First-principles data

When TaVCN (R3m) is calculated with SevenNet-l3i5 (machine-learned potential), the ΔH_f is -0.8 eV per atom.
When Ge4SSe2Te (Cm) is calculated with LDA (remark: doubtful: it includes the strain energy of another functional's geometry), the ΔH_f is -0.2 eV per atom.
We ran PBE on Tm9Mn6CoIn14 (Fm-3m) and found that its ΔH_f is -0.1 eV per atom.
When SnS2 (I-42d) is calculated with PET-OMAD-S+D3(BJ) (machine-learned potential), the ΔH_f is -0.4 eV per atom. In experiments on SnS2 (P-3m1), the formation enthalpy is -153.55 kJ/mol (298 K).